Calculated properties

V_O–2F complex near the a-Al₂O₃/β-Ga₂O₃(2̄01) interface, 1.1 Å into β-Ga₂O₃ from interface 1 / r2SCAN (remark: one site in one model; not checked against measurements) / binding energy (positive if bound) relative to 2 free F atoms (charge 0 before and after): 7.65 eV / binding energy (positive if bound) relative to 2 free F atoms (Fermi level at mid-gap of β-Ga2O3): 7.65 eV / binding energy (positive if bound) relative to 2 free F atoms (Fermi level at the CBM of β-Ga2O3): 7.65 eV
As vacancy complexed with 2 F near the Al₂O₃/As-terminated GaAs(001) heterointerface, at a depth of 0.7 Å in GaAs, measured from interface 1 between its upper As-terminated (001) face and Al₂O₃ / HISS (remark: one site in one model; the defect moves or rebonds away from this site; includes a wider rearrangement of the stack; not checked against measurements) / binding energy (positive if bound) relative to 2 free F atoms (charge +1 before and after): 13.17 eV / binding energy (positive if bound) relative to 2 free F atoms (charge 0 before and after): 12.04 eV / binding energy (positive if bound) relative to 2 free F atoms (Fermi level at the VBM of GaAs): 13.17 eV